Simulation summary

W2RuIr [C2/m, No. 12] was studied in r²SCAN, where its mean nearest-neighbour (NN) distance of iridium for a coordination number of 12 equals 2.764 Å and its mean nearest-neighbour (NN) distance of ruthenium for a coordination number of 12 equals 2.765 Å.

Within GGA-PBEsol, RhCo2Ir6 [Immm, No. 71] is found to have a mean nearest-neighbour (NN) distance of iridium for a coordination number of 12 of 2.653 Å.

RuIrCu3Al5 [Cm] was studied in r²SCAN, where its mean nearest-neighbour (NN) distance of iridium for a coordination number of 12 equals 2.657 Å and its mean nearest-neighbour (NN) distance of ruthenium for a coordination number of 12 equals 2.647 Å.